Formula & Case & Method & Remark & ΔE_ads, reactive, from the gas phase (exothermic < 0) [eV] \\
\hline
B2H6/monoclinic HfO2(-111) adsorption system, bare surface & coverage 0.76 per nm², reacted: 1 of its B on 1 O, 3 of its H on 1 Hf, 1 of its B on 1 Hf, rearranged, and in the adsorbate 1 B-H bond opened & r2SCAN+rVV10 & not checked against measurements; other products may be lower & -1.85 \\
atomic O adsorbed on β-Si3N4(0001) with 6.0 Si-H and 6.0 NH per nm² & coverage 0.67 per nm², reacted: OH (with H from the surface, on Si) & HSE06-D3//r2SCAN+rVV10 & not checked against measurements; other products may be lower & -6.40 \\
H2S adsorbed on Mo(110), with half a layer of O in threefold hollows (2×1) & coverage 0.89 per nm², reacted: split into SH (on Mo) and H (on Mo), 1 S-H bond opened & rev-vdW-DF2 & not checked against measurements; other products may be lower & -1.76 \\
acetone adsorbed on Si(100)-(2×1), with one Cl on each dimer atom & coverage 0.85 per nm², reacted: its O on 1 Si, 1 of its C on 1 Si, inserted into a surface bond, and in the surface 1 Si-Si bond opened & RPBE-D3//r2SCAN+rVV10 & not checked against measurements; other products may be lower & 0.08 \\
CF3 on clean NiAl(110) & coverage 1.08 per nm², reacted: split into CF2 (on Ni) and F (on Al), 1 C-F bond opened & rev-vdW-DF2 & the same calculation in r2SCAN+rVV10 missed its lab check; other products may be lower & -2.55 \\
F2 adsorbed on hydroxylated m-ZrO2(-111), 4.5 bridging OH nm⁻² & coverage 0.75 per nm², reacted: split into 2 × F (on Zr), 1 F-F bond opened & rev-vdW-DF2//r2SCAN+rVV10 & not checked against measurements & -4.14 \\
SiH3(NiPr2) adsorbed on hydroxylated wurtzite ZnO(10-10), with 3.0 terminal OH, 3.0 bridging OH and 3.0 H2O per nm² & coverage 0.75 per nm², reacted: SiC6H18N (with H from the surface, on O), 1 Si-H bond opened and 1 N-H bond formed & r2SCAN+rVV10 & not checked against measurements; other products may be lower & -1.00 \\
NF3 on clean Pt(111) & coverage 0.94 per nm², reacted: split into NF (on Pt) and 2 × F (on Pt), 2 F-N bonds opened & r2SCAN+rVV10 & this method missed its lab check; other products may be lower & -1.80 \\
ZrCp(NMe2)3 adsorbed on bare amorphous InGaZnO4 & coverage 0.86 per nm², reacted: split into ZrC9H17N2 (on O and Zn) and C2H6N (on Ga), 1 Zr-N bond opened & r2SCAN+rVV10 & not checked against measurements; one small patch, and a learned potential made the glass; other products may be lower & -4.11 \\
HBr on amorphous Si2N2O with NH2, OH and NH surface densities of 1.7, 3.4 and 3.4 nm⁻² & coverage 0.85 per nm², reacted: split into Br (unbound) and H (on N), 1 Br-H bond opened & HSE06-D3//r2SCAN+rVV10 & not checked against measurements; one small patch, and a learned potential made the glass; the surface is metastable, as it has a lower form; other products may be lower & -1.26 \\
O2 adsorbate on dimerized Si0.5Ge0.5(100), 2×1 reconstruction, every dimer atom carrying exactly one H & coverage 0.82 per nm², reacted: 2 of its O on 1 Si, inserted into a surface bond, and in the surface 1 Si-Si bond opened & RPBE-D3//r2SCAN+rVV10 & not checked against measurements; one random arrangement of the alloy; other products may be lower & -1.64 \\
Ti(NEtMe)4 adsorbed on α-cristobalite SiO2(101) with 4.9 single silanols per nm² & coverage 0.61 per nm², reacted: TiC12H33N4 (with H from the surface, on O) & HSE06-D3//r2SCAN+rVV10 & the same calculation in r2SCAN+rVV10 missed its lab check; other products may be lower & -1.85 \\
ZrCl4* on bixbyite Y2O3(111) fluorinated with 3.1 bridging F per nm² & coverage 0.52 per nm², reacted: split into ZrCl3 (on O and Y) and Cl (on Y), 1 Zr-Cl bond opened & HSE06-D3//r2SCAN+rVV10 & not checked against measurements; other products may be lower & -3.99 \\
HCl adsorbed on hydroxylated α-Al2O3(0001), with 15.3 bridging OH per nm² & coverage 0.73 per nm², reacted: split into Cl (unbound) and H (on O), 1 Cl-H bond opened & RPBE-D3//r2SCAN+rVV10 & not checked against measurements; other products may be lower & -0.96 \\
InMe3 adsorbed on Ir(111), with a quarter layer of O in fcc hollows (2×2) & coverage 0.98 per nm², reacted: split into InCH3 (on Ir) and 2 × CH3 (on Ir), 2 In-C bonds opened & rev-vdW-DF2 & not checked against measurements; other products may be lower & -3.44 \\
HfCl4 on the clean Ta-terminated (0001) surface of θ-TaN & coverage 1.12 per nm², reacted: split into HfCl2 (on Ta) and 2 × Cl (on Ta), 2 Hf-Cl bonds opened & r2SCAN+rVV10 & this method missed its lab check; the surface is metastable, as it has a lower form; other products may be lower & -4.26 \\
ZnMe2 adsorbed on bare RuAl(110) & coverage 1.00 per nm², reacted: split into ZnCH3 (on Ru) and CH3 (on Al and Ru), 1 Zn-C bond opened & r2SCAN+rVV10 & this method missed its lab check; other products may be lower & -2.27 \\
InMe3 adsorbed on Ge(100)-(2×1), with one H on each dimer atom & coverage 0.78 per nm², reacted: split into InC2H6 (on Ge) and CH3 (on Ge), 1 In-C bond opened & HSE06-D3//r2SCAN+rVV10 & not checked against measurements; other products may be lower & -1.03 \\
Ga(NMe2)3 adsorbed on bare β-Ga2O3(010) & coverage 0.73 per nm², reacted: split into GaC4H12N2 (on Ga and O) and C2H6N (on Ga), 1 Ga-N bond opened & r2SCAN+rVV10 & not checked against measurements; counts from the monomer, though the vapour can be largely dimers; the surface is metastable, as it has a lower form; other products may be lower & -5.16 \\
AlMe2Cl adsorbed on fluorinated bixbyite In2O3(111), with 3.4 bridging F per nm² & coverage 0.56 per nm², reacted: split into AlC2H6 (on F and O) and Cl (on In), 1 Al-Cl bond opened & HSE06-D3//r2SCAN+rVV10 & not checked against measurements; counts from the monomer, though the vapour can be largely dimers; other products may be lower & -2.75 \\
SiH4 adsorbed on bare IrO2(110) & coverage 0.83 per nm², reacted: split into SiH2 (on Ir and O), H (on O) and H (on Ir), 2 Si-H bonds opened & vdW-DF2 & the same calculation in r2SCAN+rVV10 missed its lab check; the thin slab distorts; other products may be lower & -3.69 \\
atomic F adsorbed on GaN(0001), with H on three in four of the top Ga atoms & coverage 0.95 per nm², reacted: on 1 Ga, H2 came loose from the slab, and in the surface 2 Ga-H bonds opened and 1 H-H bond formed & rev-vdW-DF2//r2SCAN+rVV10 & not checked against measurements; the slab has an unscreened polarization field; other products may be lower & -3.60 \\
W(CO)6 adsorbed on bare Co(0001) & coverage 1.19 per nm², reacted: split into WC5O5 (on Co) and CO (on Co), 1 W-C bond opened & r2SCAN+rVV10 & this method missed its lab check; other products may be lower & -2.93 \\
H3SiNMe2 adsorbed on the clean Ni(111) surface & coverage 1.20 per nm², reacted: split into SiC2H8N (on Ni) and H (on Ni), 1 Si-H bond opened & vdW-DF2 & the same calculation in r2SCAN+rVV10 missed its lab check & -1.24 \\